Computed values

At the MS0 level, Fe2Si8As3P5 (P1) (P1 order with 58% unlike pairs) shows a computed lowest direct band-gap energy E_dir of 1.538 eV.